Simulation summary

- HCOOH* → HCOO* + H* on Mo(321) precovered with 3.0 (CH3)3CN/nm², supercell area of 1.67 nm²: harmonic transition-state theory on RPBE//rev-vdW-DF2 (remark: the layer rearranges into a higher form than its reference, and a lower one may exist; the layer has a lower arrangement that the search missed; counts from the reactant's rearranged layer; the search may have missed a lower arrangement of the layer) 300 °C reverse rate constant per site at unit coverages, log10(k/s⁻¹) -9.7
- reaction Ru(CH2CHCHCH2)(PhEt)* → Ru(CH2CHCHCH2)* + PhEt* on Ru(10-11), PhEt: ethylbenzene: harmonic transition-state theory on rev-vdW-DF2 (remark: this method missed its lab check on barriers) 300 °C reverse rate constant per site at unit coverages, log10(k/s⁻¹) 8.4
- transfer of the cyclic CCHCHCHCH ligand from adsorbed Rh(cyclo[CCHCHCHCH])(CH2CHCHCH2) to the Rh(100) surface, giving Rh(CH2CHCHCH2)* and cyclo[CCHCHCHCH]*: harmonic transition-state theory on optB88-vdW//rev-vdW-DF2 (remark: the same calculation in rev-vdW-DF2 missed its lab check on barriers) 300 °C reverse rate constant per site at unit coverages, log10(k/s⁻¹) 11.4